cristobalite-like GeSe₂ (I4̄2d), (110)-oriented surface, 12.2 Å film by DFT-LDA → VBM depth below vacuum 6.24 eV
ScSbSeTe₂ (Cm), germanium substituting for scandium (Ge_Sc) (9-fold site), 1 in 6 by B3LYP → max. atomic spin moment m_s 0.083 μ_B
Al₆Co₇Ti (P4/mmm), germanium substituting for aluminum (Ge_Al) (next to 8 Co), 8.33% Ge by GGA-PBE → D(E) averaged from about 0.4 eV below to about 0.4 eV above E_F 0.560 states/eV per atom, spin polarization near the Fermi level 13.16 %, total magnetic moment per cell 2.267 μ_B, max. atomic spin moment m_s 0.386 μ_B
TiSe (Pnma), tin substituting for titanium (Sn_Ti), 12.5% Sn by DFT-LDA → D(E) averaged from about 0.4 eV below to about 0.4 eV above E_F 0.647 states/eV per atom
InGaAl2Sb4 (I-42m) by GGA-PBEsol → harmonic average of the effective mass of holes over crystal directions 0.089 m_e, G_Hill 27.08 GPa, Young's modulus (Voigt–Reuss–Hill average) 68.95 GPa, highest Γ-point phonon frequency of the simulation cell 315.6 cm^-1, Poisson's ratio (Hill) 0.273, Vickers hardness H_V from an empirical formula 4.089 GPa
zincblende SnGe by GFN1-xTB (tight binding) → ΔH_mix from the Fd3̄m end members Ge and Sn -189.8 meV/atom
2H-SnS₂, atomically thin sheet, 1 layer by PBEsol+D3(BJ) → electron affinity χ 5.24 eV; vs lab value: SnS2 (P-3m1): electron affinity 4.16 eV (single crystal, 300 K, slight surface contamination, possible band bending, XPS and IPES)
AgBiCr2O8 (I-4) by r²SCAN (remark: doubtful: it includes the strain energy of another functional's geometry) → formation energy -1.49 eV/atom
CdBr₂, atomically thin sheet by GGA-PBEsol → electron affinity χ 3.86 eV
clinopyroxene MgGeO₃, (001)-oriented surface, 5.1 Å film by GGA-PBE → electron affinity χ 3.75 eV
2H-MoS₂, neutral vacancy on the molybdenum sublattice (V_Mo), 24-atom cell, Mo-rich by PBE+D3(BJ) → ΔE_f 6.92 eV
TiS₃ (P2₁/m), atomically thin sheet, 2 layers by r²SCAN+D3(BJ) → cleavage energy E_cl 0.42 J m⁻²
TaNbO5 (Pmc21), Mo substituting for Ta, 1 in 4 by GGA-PBEsol → calculated largest E_g near the Fermi energy 2.175 eV, calculated HOMO-LUMO gap 0.000 eV
Ta₂NbV₂C₅ (Immm) by PET-OMat-S (machine-learned potential) → bulk modulus B 292 GPa
Co₂BeSi (Fm3̄m), (110)-oriented surface, 3.8 Å film by GGA-PBEsol → average distance from each atom to its closest neighbor 2.245 Å, vertical distance between the film's topmost and bottommost nuclei 1.981 Å, shortest nearest-neighbor distance 2.225 Å
ZnMgO₂ (R3̄m), neutral hydrogen interstitial (Hᵢ), 28-atom cell, from the pure elements by PBE+D3(BJ) → ΔE_f 2.78 eV
VTaO₅ (Pmn2₁), (100)-oriented surface, 3.8 Å film by revPBE → electron affinity χ 4.38 eV
ZrO₂, thin film exposing the (101) face, about 15 Å thick, with S for the outermost O by GGA-PBE → electron affinity χ 5.01 eV
SiGe$_5$N$_8$ (Pm), substitutional cerium impurity at the germanium site (site 3 of 5), 10% Ce by GGA-PBEsol → calculated largest E_g near the Fermi energy 1.373 eV, calculated HOMO-LUMO gap 1.373 eV
Ni₂FeMn (P4/mmm), (110)-oriented surface, 7.4 Å film by GGA-PBE → magnetization M 1.98 Bohr magnetons per atom
Al₃InN₃As (P3m1), neutral arsenic on the nitrogen site (As_N) (next to 1 Al), under +3% of biaxial strain in the (0001) plane (on the ordered crystal's own axes), 32-atom cell, from the pure elements by GGA-PBEsol → ΔE_f 2.40 eV
GaAl3O6 (R-3), (11-20) surface, 9.7 Å film by GGA-PBEsol → electron affinity χ 4.27 eV
GaAlIn₆N₈ (Cm) by PW91 (remark: doubtful: it includes the strain energy of another functional's geometry) → ΔE_mix vs. C2/m In₃AlN₄ and C2/m In₃GaN₄ 0.713 meV/atom
MoNb (Cmmm) by r²SCAN → D(E) averaged from about 0.2 eV below to about 0.2 eV above E_F 0.653 states/eV per atom
LiCl (P63mc), (10-10) surface, 3.4 Å film by HSE → VBM depth below vacuum 8.63 eV
YNi2B2C (I4/mmm) by GGA-PBE → V/N 10.9 Å^3/atom
fcc Al, (110)-oriented surface, 5.7 Å film by GGA-PBEsol (remark: doubtful) → D(E) averaged from about 0.2 eV below to about 0.2 eV above E_F 0.440 states/eV per atom
NbTa₂C₃ (P6̄2m) by GGA-PBEsol → D(E) averaged from about 0.2 eV below to about 0.2 eV above E_F 0.601 states/eV per atom
ferroelectric LiNbO3 (R3c), (11-20) surface, 10.4 Å film by vdW-DF2 → VBM depth below vacuum 7.00 eV
Au₂NaCs (P4/mmm), (110)-oriented surface, 11.1 Å film by revPBE → D(E) averaged from about 0.2 eV below to about 0.2 eV above E_F 0.080 states/eV per atom
ZnMgSe₂ (P3m1), phosphorus substituting for selenium (P_Se) (site 2 of 6), 1 in 18 by PBE0 → calculated largest E_g near the Fermi energy 2.462 eV, calculated HOMO-LUMO gap 0.000 eV
tetragonal TiSrO₃, neutral vacancy on the titanium sublattice (V_Ti), 40-atom cell by GGA-PBEsol (remark: doubtful: the moment doesn't fit the electron count, so bands are partly filled on this k-mesh) → total magnetic moment per cell 2.499 μ_B, max. atomic spin moment m_s 0.346 μ_B